First-principles data

HfZrCS (space group P-3m1), Br substituting for S, 1 in 8 by DFT (r2SCAN) -> unit-cell edge length a 3.410 Å, c-axis lattice parameter 12.20 Å, ⟨dNN⟩ (dopant site, 6-fold coordination) 2.778 Å, per-atom volume change ΔV/V0 1.175 %
BaRh2In, film, in (10-10) orientation,, film thickness ~12 Å, plane indexed on the ordered lattice, Ir replacing the outermost Rh atoms by HSE12 (remark: doubtful) -> E_vac − EF 3.06 eV
Sr5Au4Ge (space group P4/mmm) by DFT (PBEsol) -> average DOS within approximately ±0.2 eV of the Fermi level 0.637 states/eV per atom
Y8Ge5Te (space group I-4), Ni substituting for Ge (site 1 of 2), 1 in 10 by DFT (PBEsol) -> substitution energy E_sub 1.80 eV